First-principles data

α-quartz silica, nearest-neighbor P_Si–C_Si pair, charge state +1, C1 symmetry by DFT-r2SCAN => mean distance from C to 3 O neighbours (for the defect's C) 1.281 Å, bond length P-O (the shortest at the defect) 1.463 Å, net spin moment 0 μB